r2SCAN+rVV10 run on bare GaN(10-10), surface Ga atom (bonded to 3 N, and to In of the adsorbate; 0.1 Å above the adsorbate-free surface's top heavy atom) beside reacted InMe3 (split into CH3In (on Ga and N), CH3 (on N) and CH3 (on Ga)), coverage 1.01 per nm² (remark: other products may be lower) finished: distance from Ga to its nearest bonded N neighbour = 1.94 angstrom, largest bond length d(Ga–N) = 1.97 angstrom, d(Ga–In_ads) = 2.62 angstrom